Calculated properties

Y2SnGeO7 [Cm] by MACE-MPA-0 (machine-learned potential) => bulk modulus 96 GPa
Al$_{4}$CuCo$_{3}$ [P3m1] by rVV10 => bulk modulus 120 GPa